Computed values

Task: estimate the RPBE result for Mo substituting for Sc at the Σ11 (113)[1-10] symmetric tilt grain boundary in L12 Al3Sc (one solute atom per 1.11 nm²) (remark: not checked against measurements).
Answer: energy of the solute at its most stable segregation site minus that on a substitutional site in bulk Al₃Sc -0.75 eV